Computed values

titanium(III) nitride [Fm-3m], interstitial Au atom
functional: RPBE on r2SCAN geometries
remark: not checked against measurements; it pushes an atom of N off its site
dissolution energy of Au, referenced to bulk Au: 11.42 eV

3C-carborundum [F-43m], Be at the Si position, with the pure elements as reservoirs
functional: hybrid DFT (HSE06)
remark: not checked against measurements
formation energy with the Fermi level at midgap: 3.73 eV
thermodynamically stable charge state at E_F = E_VBM + E_g/2: -1 e
defect formation energy of the 0 charge state for E_F at the valence band edge: 4.39 eV
defect formation energy of the -1 charge state for E_F at the valence band edge: 4.84 eV
defect formation energy of the -2 charge state for E_F at the valence band edge: 6.08 eV

SiO2(101) (α-cristobalite, 4.9 single SiOH/nm²), (dimethylamino)trimethylsilane adsorbed, 1.63 nm² cell, gas at 10 Pa
functional: transition-state theory on HSE06-D3(BJ)//r2SCAN+rVV10
remark: not checked against measurements
log10 θ_eq of the intact molecule at 250 °C, neglecting reactions: -4.5

the gas-phase dissociative ionization e⁻ + SiFClI2 → SiFClI⁺ + I + 2 e⁻
functional: r2SCAN-D4//ωB97X-D3(BJ)
remark: not checked against measurements
thermochemical threshold E_th(0 K): 10.91 eV

Co(CH3N(CH2)CH2CH2N(CH3)CH3)Cl2* → CoCl2* + CH3N(CH2)CH2CH2N(CH3)CH3* on the Si-terminated CoSi2(111) surface
functional: rev-vdW-DF2
remark: the saddle has no imaginary mode on a rigid slab; the saddle is mainly another motion than the bond's breaking
stretched Co-N bond length in the TS geometry (bond breaking): 3.17 angstrom
transition-state net Bader charge of the adsorbate: -1.51 e
zero-point energy contribution to the forward activation barrier: -0.05 eV

alpha-quartz germanium oxide [P3_121], Ge vacancy defect, charge -3, spin 1/2, about C1 symmetry, nucleus: O with 2 Ge at 1.73 to 1.89 Å, part of the defect, 3.89 Å from the atom with the most spin
functional: hybrid DFT (HSE06)
remark: this charge is never the stable one
¹⁷O principal hyperfine coupling constant (smallest in magnitude): 0.17 MHz
¹⁷O HFC principal value A_ii (second largest in magnitude): 0.18 MHz
¹⁷O principal hyperfine coupling constant (largest in magnitude): -0.29 MHz
core contribution to the ¹⁷O Fermi contact term: -0.01 MHz

monolayer SnTe (SnS type), at +2% strain along the armchair axis with the other axis held, relaxed from a polar start
functional: DFT-PBEsol
remark: not checked against measurements
energy of the valence band top measured from the vacuum level above: -4.059 eV
conduction band edge E_c relative to the vacuum level on the upper side: -3.540 eV

amorphous InGaZnO4 (cooled at 270 K/ps), In atom (bonded to 5 O at 2.07 to 2.36 Å), defect-free, quenched sample 1
functional: LAK on r2SCAN geometries
remark: such values missed their lab check, which had only other elements; a learned potential made the glass; the sign means little, as η is near 1
¹¹⁵In C_Q: -123 MHz

amorphous InGaZnO_x (In/Ga/Zn molar ratio 1/1/4), O atom (bonded to 4 Zn; 2.64 Å from the defect) at interstitial H (charge -1; as H on metal; nearest metals Zn at 1.7 Å, Zn at 1.8 Å, Zn at 2.4 Å, Zn at 2.6 Å and Zn at 2.6 Å)
functional: HSE06 on r2SCAN geometries
remark: such values missed their lab check; a learned potential made the glass; usually not the lowest form at this charge
¹⁷O quadrupole coupling constant (C_Q): 3.12 MHz

Σ17 (223)[1-10] symmetric tilt grain boundary in CsCl-type NiAl
functional: LAK + Landauer transport
remark: the same calculation in r2SCAN missed its lab check on pure metals' clean boundaries
resistance–area product (RA): 0.667 fΩ m²
⟨R⟩, average electron reflection probability: 41.5 %
Landauer conductance divided by cross-sectional area: 0.6230 ×10¹⁵ S/m²

reaction InH(OH)2(g) → InH(OH)(g) + OH(g)
functional: ωB97M-V//ωB97X-D3(BJ)
remark: not checked against measurements
0 K bond dissociation energy: 3.75 eV

clean (100) surface of silicon with p(2×2) ordering of buckled dimers, C atom (bonded to H and 2 C; one of 2 alike) of intact adsorbed Pt(MeCp)Me3, coverage 0.85 per nm²
functional: HSE06 ΔSCF on r2SCAN+rVV10 geometries
remark: not checked against measurements; partly dissociated, with a bond stretched by over 18%; at best metastable, as a reacted form is lower; less sure, as electrons probably drifted into a level that the hole pulls down
core-level C 1s binding-energy shift (relative to C bonded to H, 2 C and Pt in gaseous Pt(MeCp)Me3, 1.42, 1.43 and 2.33 Å from its heavy neighbours): -1.07 eV

AlN(10-10), with one NH2 on each top Al and one H on each top N, band of the antisymmetric N-H stretch of weakly hydrogen-bonded NH2 bonded to Al and Hf (one mode per cell) at the reacting site after the step N-H* + Hf(NEtMe)4 → N-Hf(NEtMe)3* + HNEtMe, 0.9 nm² cell
functional: r2SCAN+rVV10
remark: noisy force constants; the product may have lower forms
bond-parallel Cartesian force constant k_∥ between the two bonded atoms: 37.9 eV/Å²

the reaction MoO(OH)I2* → MoO2I2* + H* on Mo(111)
functional: optB88-vdW//rev-vdW-DF2
remark: this method puts whole depositions too far uphill; a bond is so stretched that an adsorbate may be little more than its pieces
reaction energy E_rxn, non-interacting separate adsorbates: -0.71 eV

hydrogenated amorphous silicon carbonitride (SiCN:H) with 21% H (modelled as Si46N32C26H28), one Ne atom, at one cell's lowest site, centred 2.54 Å from the nearest atom of the undisturbed glass, closest contact Ne to H 2.55 Å
functional: PBE0-D3(BJ) on r2SCAN+rVV10 geometries
remark: not checked against measurements; the glass is a bond-switching model
solution energy E_sol (gas-phase reference, negative = bound): -0.10 eV

amorphous InGaZnO_x (In/Ga/Zn molar ratio 3/1/1), O atom (neighbours Ga at 1.82 Å (which has 5 O), Zn at 1.93 Å (4 O), In at 2.11 Å (5 O); 2.78 Å from the defect) at an O vacancy (charge +2; the missing O was bonded to 2 In and 1 Zn; nearest metals In at 2.6 Å, In at 2.6 Å, Zn at 2.9 Å, Ga at 3.1 Å and In at 3.5 Å)
functional: r2SCAN with half a core hole
remark: such values missed their lab check; a learned potential made the glass; includes a lasting rearrangement of the glass
shift in the O K-edge absorption threshold with respect to the same atom without the defect: -0.78 eV
centre-of-gravity shift of the O K-edge absorption spectrum with respect to the same atom in the defect-free cell: 0.17 eV